Task: estimate the DD-PBE0 on HSE06 geometries result for a tin substitutional on hafnium adjacent to an indium substitutional on hafnium in monoclinic HfO2 (charge 0, spin 1/2, about C1 symmetry, nucleus: Hf with 7 O at 2.03 to 2.21 Å, 2.14 Å from the atom with the most spin) (remark: a lower, rearranged state exists; the isotropic part lacks core polarization).
Answer: A_iso(¹⁷⁷Hf) -18.3 MHz and dipolar ¹⁷⁷Hf hyperfine coupling constant T (A∥ = a_iso + 2T) -0.74 MHz